Calculated properties

Calculations on Ta2PdS6 [C2/m] with rev-vdW-DF2 yield a formation energy of -0.92 eV atom⁻¹.
Calculations on GdICl2 [P21/m] with r²SCAN yield a formation energy of -2.26 eV atom⁻¹.
Calculations on NaIrB [Fmmm] with r²SCAN yield a formation energy of -0.29 eV atom⁻¹.
With r²SCAN, we obtain for Sr<sub>2</sub>Ca(PO<sub>4</sub>)<sub>2</sub> [R-3m] a formation energy of -3.14 eV atom⁻¹.
With PBEsol, we obtain for Zr<sub>7</sub>Pd<sub>16</sub>Ga<sub>8</sub>Po [Fm-3m] a formation energy of -0.69 eV atom⁻¹.
Calculations on CdAl<sub>10</sub>O<sub>16</sub> [R3m] with r²SCAN yield a formation energy of -3.12 eV atom⁻¹.
Calculations on Ru63Sn [Fmm2] with r²SCAN yield a formation energy of 0.01 eV atom⁻¹.
Calculations on Sc<sub>3</sub>NiSi<sub>3</sub> [C2/m] with PBEsol yield a formation energy of -0.93 eV atom⁻¹.
With PBEsol, we obtain for La<sub>3</sub>MgBi<sub>5</sub> [P6<sub>3</sub>/mcm] a formation energy of -0.79 eV atom⁻¹.
With r²SCAN, we obtain for CaIn<sub>2</sub> [P6<sub>3</sub>/mmc] a formation energy of -0.59 eV atom⁻¹.
With r²SCAN, we obtain for TiVC<sub>2</sub> [R-3m] a formation energy of -0.77 eV atom⁻¹.
Calculations on Cd<sub>8</sub>Ga<sub>7</sub>SbP<sub>8</sub>S<sub>8</sub> [P1] with r2SCANh yield a formation energy of -0.57 eV atom⁻¹.
With r²SCAN, we obtain for Co2Al [P4/mmm] a formation energy of -0.32 eV atom⁻¹.
With r2SCAN+rVV10, we obtain for Sc<sub>8</sub>As<sub>4</sub>Se<sub>3</sub> [C2/m] a formation energy of -1.60 eV atom⁻¹.
With r2SCAN+rVV10, we obtain for CsYHgSe<sub>3</sub> [Cmcm] a formation energy of -1.46 eV atom⁻¹.
Calculations on AuAl31 [Pm-3m] with r²SCAN yield a formation energy of -0.01 eV atom⁻¹.
With r²SCAN, we obtain for arsenopyrite-type RhSb<sub>2</sub> a formation energy of -0.51 eV atom⁻¹.
Calculations on CdIn2S4 [Fd-3m] with r²SCAN yield a formation energy of -0.82 eV atom⁻¹.
With r²SCAN, we obtain for ordered Cd<sub>0.75</sub>Zn<sub>0.25</sub>S [P-43m] a formation energy of -0.84 eV atom⁻¹.
With r²SCAN, we obtain for Co<sub>2</sub>Ni<sub>4</sub>Cu [R-3m] a formation energy of 0.02 eV atom⁻¹.
With r²SCAN, we obtain for Pd4AlSi [Pnma] a formation energy of -0.72 eV atom⁻¹.
Calculations on Ag<sub>4</sub>In [Pnma] with r²SCAN yield a formation energy of -0.03 eV atom⁻¹.
Calculations on ordered CdTe<sub>0.2</sub>Se<sub>0.8</sub> [P3m1] with r2SCAN+rVV10 yield a formation energy of -0.67 eV atom⁻¹.
With r²SCAN, we obtain for Sr<sub>2</sub>Pt<sub>4</sub>In<sub>3</sub> [Cmce] a formation energy of -0.81 eV atom⁻¹.